YCoSi$_2$ (space group Cmcm) (crystal structure from r2SCAN, cell edges c, a, b in order of increasing length) was studied in r2SCAN + SOC + Boltzmann transport with a constant mean free path (remark: not checked against measurements), where its transverse Lorentz-force magnetoresistance Δρ/ρ (mean over three axes, B × MFP = 100 T nm) equals 1.1 %, its transverse Lorentz-force magnetoresistance Δρ/ρ (mean over three axes, B × MFP = 1000 T nm) equals 36 %, its longitudinal orbital MR (three-axis average, field × mean free path = 100 T nm) equals 0.51 % and its longitudinal orbital MR (three-axis average, field × mean free path = 1000 T nm) equals 14 %.
Within LAK + Boltzmann transport with a constant mean free path, RuSb (space group Pnma) (r2SCAN structure, axes b < a < c) (remark: not checked against measurements) is found to have a transverse Lorentz-force magnetoresistance Δρ/ρ (mean over three axes, B × MFP = 100 T nm) of 1.1 %, a transverse Lorentz-force magnetoresistance Δρ/ρ (mean over three axes, B × MFP = 1000 T nm) of 30 %, a longitudinal orbital MR (three-axis average, field × mean free path = 100 T nm) of 0.50 % and a longitudinal orbital MR (three-axis average, field × mean free path = 1000 T nm) of 14 %.
Ta4N5 (space group I4/m) (r2SCAN structure) was studied in PBEsol + Boltzmann transport with a constant mean free path (remark: not checked against measurements), where its transverse Lorentz-force magnetoresistance Δρ/ρ (mean over three axes, B × MFP = 100 T nm) equals 0.72 %, its transverse Lorentz-force magnetoresistance Δρ/ρ (mean over three axes, B × MFP = 1000 T nm) equals 27 %, its longitudinal orbital MR (three-axis average, field × mean free path = 100 T nm) equals 0.15 % and its longitudinal orbital MR (three-axis average, field × mean free path = 1000 T nm) equals 4.5 %.
Within r2SCAN + Boltzmann transport with a constant mean free path, Mo$_2$OsB$_2$ (space group Pnnm) (crystal structure from r2SCAN, cell edges c, a, b in order of increasing length) (remark: not checked against measurements) is found to have a transverse Lorentz-force magnetoresistance Δρ/ρ (mean over three axes, B × MFP = 100 T nm) of 3.9 %, a transverse Lorentz-force magnetoresistance Δρ/ρ (mean over three axes, B × MFP = 1000 T nm) of 71 %, a longitudinal orbital MR (three-axis average, field × mean free path = 100 T nm) of 2.2 % and a longitudinal orbital MR (three-axis average, field × mean free path = 1000 T nm) of 30 %.
alpha-La (geometry optimized at the r²SCAN level) was studied in r2SCAN + SOC + Boltzmann transport with a constant mean free path (remark: not checked against measurements; the structure isn't fully relaxed; the lattice has imaginary phonons at 295 K in one or more functionals), where its transverse Lorentz-force magnetoresistance Δρ/ρ (mean over three axes, B × MFP = 100 T nm) equals 4.1 %, its transverse Lorentz-force magnetoresistance Δρ/ρ (mean over three axes, B × MFP = 1000 T nm) equals 67 %, its longitudinal orbital MR (three-axis average, field × mean free path = 100 T nm) equals 2.2 % and its longitudinal orbital MR (three-axis average, field × mean free path = 1000 T nm) equals 29 %.
BaAlGeF (space group P4/nmm) (geometry optimized at the r²SCAN level) was studied in r2SCAN + SOC + Boltzmann transport with a constant mean free path (remark: not checked against measurements), where its transverse Lorentz-force magnetoresistance Δρ/ρ (mean over three axes, B × MFP = 100 T nm) equals 7.2 %, its transverse Lorentz-force magnetoresistance Δρ/ρ (mean over three axes, B × MFP = 1000 T nm) equals 200 %, its longitudinal orbital MR (three-axis average, field × mean free path = 100 T nm) equals 4.8 % and its longitudinal orbital MR (three-axis average, field × mean free path = 1000 T nm) equals 36 %.
NiTe (space group R$\bar{3}$m) (geometry optimized at the r²SCAN level) was studied in r2SCAN + SOC + Boltzmann transport with a constant mean free path (remark: not checked against measurements; without dispersion, so weakly bound layers or chains may lie too far apart), where its transverse Lorentz-force magnetoresistance Δρ/ρ (mean over three axes, B × MFP = 100 T nm) equals 0.49 %, its transverse Lorentz-force magnetoresistance Δρ/ρ (mean over three axes, B × MFP = 1000 T nm) equals 20 %, its longitudinal orbital MR (three-axis average, field × mean free path = 100 T nm) equals 0.20 % and its longitudinal orbital MR (three-axis average, field × mean free path = 1000 T nm) equals 7.9 %.
Within PBEsol + Boltzmann transport with a constant mean free path, ZrCl (space group R$\bar{3}$m) (geometry optimized at the r²SCAN level) (remark: not checked against measurements; without dispersion, so weakly bound layers or chains may lie too far apart; the lattice has imaginary phonons at 295 K in one or more functionals) is found to have a transverse Lorentz-force magnetoresistance Δρ/ρ (mean over three axes, B × MFP = 100 T nm) of 1.1 %, a transverse Lorentz-force magnetoresistance Δρ/ρ (mean over three axes, B × MFP = 1000 T nm) of 62 %, a longitudinal orbital MR (three-axis average, field × mean free path = 100 T nm) of 0.29 % and a longitudinal orbital MR (three-axis average, field × mean free path = 1000 T nm) of 2.7 %.
Within LAK + Boltzmann transport with a constant mean free path, PbPt2O4 (space group P-1) (r2SCAN structure, axes a < b < c) (remark: not checked against measurements) is found to have a transverse Lorentz-force magnetoresistance Δρ/ρ (mean over three axes, B × MFP = 100 T nm) of 1.8 %, a transverse Lorentz-force magnetoresistance Δρ/ρ (mean over three axes, B × MFP = 1000 T nm) of 43 %, a longitudinal orbital MR (three-axis average, field × mean free path = 100 T nm) of 0.79 % and a longitudinal orbital MR (three-axis average, field × mean free path = 1000 T nm) of 19 %.
SrCu$_2$Ga (space group R$\bar{3}$m) (geometry optimized at the r²SCAN level) was studied in r2SCAN + Boltzmann transport with a constant mean free path (remark: not checked against measurements), where its transverse Lorentz-force magnetoresistance Δρ/ρ (mean over three axes, B × MFP = 100 T nm) equals 1.3 %, its transverse Lorentz-force magnetoresistance Δρ/ρ (mean over three axes, B × MFP = 1000 T nm) equals 33 %, its longitudinal orbital MR (three-axis average, field × mean free path = 100 T nm) equals 0.88 % and its longitudinal orbital MR (three-axis average, field × mean free path = 1000 T nm) equals 15 %.
Within LAK + Boltzmann transport with a constant mean free path, YIr2Si2 (space group P4/nmm) (r2SCAN structure) (remark: not checked against measurements) is found to have a transverse Lorentz-force magnetoresistance Δρ/ρ (mean over three axes, B × MFP = 100 T nm) of 1.6 %, a transverse Lorentz-force magnetoresistance Δρ/ρ (mean over three axes, B × MFP = 1000 T nm) of 48 %, a longitudinal orbital MR (three-axis average, field × mean free path = 100 T nm) of 0.50 % and a longitudinal orbital MR (three-axis average, field × mean free path = 1000 T nm) of 8.7 %.
KCu4As2 (space group R-3m) (r2SCAN structure) was studied in LAK + Boltzmann transport with a constant mean free path (remark: not checked against measurements), where its transverse Lorentz-force magnetoresistance Δρ/ρ (mean over three axes, B × MFP = 100 T nm) equals 1.1 %, its transverse Lorentz-force magnetoresistance Δρ/ρ (mean over three axes, B × MFP = 1000 T nm) equals 42 %, its longitudinal orbital MR (three-axis average, field × mean free path = 100 T nm) equals 1.0 % and its longitudinal orbital MR (three-axis average, field × mean free path = 1000 T nm) equals 17 %.
Within LAK + Boltzmann transport with a constant mean free path, CsK$_2$ (space group P6$_3$/mmc) (geometry optimized at the r²SCAN level) (remark: not checked against measurements) is found to have a transverse Lorentz-force magnetoresistance Δρ/ρ (mean over three axes, B × MFP = 100 T nm) of 6.0 %, a transverse Lorentz-force magnetoresistance Δρ/ρ (mean over three axes, B × MFP = 1000 T nm) of 110 %, a longitudinal orbital MR (three-axis average, field × mean free path = 100 T nm) of 2.9 % and a longitudinal orbital MR (three-axis average, field × mean free path = 1000 T nm) of 37 %.
Within r2SCAN + SOC + Boltzmann transport with a constant mean free path, LuAgSn (space group P$\bar{6}$2m) (geometry optimized at the r²SCAN level) (remark: not checked against measurements) is found to have a transverse Lorentz-force magnetoresistance Δρ/ρ (mean over three axes, B × MFP = 100 T nm) of 1.5 %, a transverse Lorentz-force magnetoresistance Δρ/ρ (mean over three axes, B × MFP = 1000 T nm) of 75 %, a longitudinal orbital MR (three-axis average, field × mean free path = 100 T nm) of 0.43 % and a longitudinal orbital MR (three-axis average, field × mean free path = 1000 T nm) of 12 %.
pyrite-type PtSb2 (space group Pa-3) (r2SCAN structure) was studied in r2SCAN + Boltzmann transport with a constant mean free path (remark: not checked against measurements; its Fermi surface is small, so slight doping could change this greatly; it has a gap, or nearly one, in some functional, so may be no metal), where its transverse Lorentz-force magnetoresistance Δρ/ρ (mean over three axes, B × MFP = 100 T nm) equals 12 %, its transverse Lorentz-force magnetoresistance Δρ/ρ (mean over three axes, B × MFP = 1000 T nm) equals 550 %, its longitudinal orbital MR (three-axis average, field × mean free path = 100 T nm) equals 2.1 % and its longitudinal orbital MR (three-axis average, field × mean free path = 1000 T nm) equals 9.7 %.
Within r2SCAN + Boltzmann transport with a constant mean free path, La$_3$B$_2$N$_4$ (space group Immm) (r2SCAN-optimized geometry with lattice parameters a < b < c) (remark: not checked against measurements) is found to have a transverse Lorentz-force magnetoresistance Δρ/ρ (mean over three axes, B × MFP = 100 T nm) of 0.36 %, a transverse Lorentz-force magnetoresistance Δρ/ρ (mean over three axes, B × MFP = 1000 T nm) of 15 %, a longitudinal orbital MR (three-axis average, field × mean free path = 100 T nm) of 0.090 % and a longitudinal orbital MR (three-axis average, field × mean free path = 1000 T nm) of 5.1 %.
Within r2SCAN + Boltzmann transport with a constant mean free path, ZrTiAs (space group I4/mmm) (r2SCAN structure) (remark: not checked against measurements) is found to have a transverse Lorentz-force magnetoresistance Δρ/ρ (mean over three axes, B × MFP = 100 T nm) of 3.4 %, a transverse Lorentz-force magnetoresistance Δρ/ρ (mean over three axes, B × MFP = 1000 T nm) of 73 %, a longitudinal orbital MR (three-axis average, field × mean free path = 100 T nm) of 1.6 % and a longitudinal orbital MR (three-axis average, field × mean free path = 1000 T nm) of 27 %.
Within r2SCAN + SOC + Boltzmann transport with a constant mean free path, Ti2InN (space group P63/mmc) (r2SCAN structure) (remark: not checked against measurements) is found to have a transverse Lorentz-force magnetoresistance Δρ/ρ (mean over three axes, B × MFP = 100 T nm) of 2.3 %, a transverse Lorentz-force magnetoresistance Δρ/ρ (mean over three axes, B × MFP = 1000 T nm) of 54 %, a longitudinal orbital MR (three-axis average, field × mean free path = 100 T nm) of 0.39 % and a longitudinal orbital MR (three-axis average, field × mean free path = 1000 T nm) of 6.7 %.
Within r2SCAN + SOC + Boltzmann transport with a constant mean free path, zeta′-Au$_5$Sn (geometry optimized at the r²SCAN level) (remark: not checked against measurements) is found to have a transverse Lorentz-force magnetoresistance Δρ/ρ (mean over three axes, B × MFP = 100 T nm) of 2.1 %, a transverse Lorentz-force magnetoresistance Δρ/ρ (mean over three axes, B × MFP = 1000 T nm) of 51 %, a longitudinal orbital MR (three-axis average, field × mean free path = 100 T nm) of 1.2 % and a longitudinal orbital MR (three-axis average, field × mean free path = 1000 T nm) of 32 %.
Rh$_3$Tl$_2$S$_2$ (space group R$\bar{3}$m) (geometry optimized at the r²SCAN level) was studied in PBEsol + Boltzmann transport with a constant mean free path (remark: not checked against measurements), where its transverse Lorentz-force magnetoresistance Δρ/ρ (mean over three axes, B × MFP = 100 T nm) equals 0.42 %, its transverse Lorentz-force magnetoresistance Δρ/ρ (mean over three axes, B × MFP = 1000 T nm) equals 16 %, its longitudinal orbital MR (three-axis average, field × mean free path = 100 T nm) equals 0.42 % and its longitudinal orbital MR (three-axis average, field × mean free path = 1000 T nm) equals 14 %.
Within PBEsol + Boltzmann transport with a constant mean free path, LuAu$_2$ (space group I4/mmm) (geometry optimized at the r²SCAN level) (remark: not checked against measurements) is found to have a transverse Lorentz-force magnetoresistance Δρ/ρ (mean over three axes, B × MFP = 100 T nm) of 0.59 %, a transverse Lorentz-force magnetoresistance Δρ/ρ (mean over three axes, B × MFP = 1000 T nm) of 20 %, a longitudinal orbital MR (three-axis average, field × mean free path = 100 T nm) of 0.27 % and a longitudinal orbital MR (three-axis average, field × mean free path = 1000 T nm) of 11 %.
Within r2SCAN + SOC + Boltzmann transport with a constant mean free path, Y$_2$Al$_3$Si$_2$ (space group C2/m) (structure optimized with r2SCAN, axes chosen so that a > c > b) (remark: not checked against measurements) is found to have a transverse Lorentz-force magnetoresistance Δρ/ρ (mean over three axes, B × MFP = 100 T nm) of 1.4 %, a transverse Lorentz-force magnetoresistance Δρ/ρ (mean over three axes, B × MFP = 1000 T nm) of 45 %, a longitudinal orbital MR (three-axis average, field × mean free path = 100 T nm) of 0.95 % and a longitudinal orbital MR (three-axis average, field × mean free path = 1000 T nm) of 32 %.
Within LAK + Boltzmann transport with a constant mean free path, Re$_3$P$_4$ (space group C2/m) (structure optimized with r2SCAN, axes chosen so that a > c > b) (remark: not checked against measurements) is found to have a transverse Lorentz-force magnetoresistance Δρ/ρ (mean over three axes, B × MFP = 100 T nm) of 1.1 %, a transverse Lorentz-force magnetoresistance Δρ/ρ (mean over three axes, B × MFP = 1000 T nm) of 31 %, a longitudinal orbital MR (three-axis average, field × mean free path = 100 T nm) of 0.78 % and a longitudinal orbital MR (three-axis average, field × mean free path = 1000 T nm) of 22 %.
NbRh (space group P2/m) (r2SCAN structure, axes b < a < c) was studied in r2SCAN + SOC + Boltzmann transport with a constant mean free path (remark: not checked against measurements; the lattice has imaginary phonons at 295 K in one or more functionals), where its transverse Lorentz-force magnetoresistance Δρ/ρ (mean over three axes, B × MFP = 100 T nm) equals 1.8 %, its transverse Lorentz-force magnetoresistance Δρ/ρ (mean over three axes, B × MFP = 1000 T nm) equals 47 %, its longitudinal orbital MR (three-axis average, field × mean free path = 100 T nm) equals 0.63 % and its longitudinal orbital MR (three-axis average, field × mean free path = 1000 T nm) equals 15 %.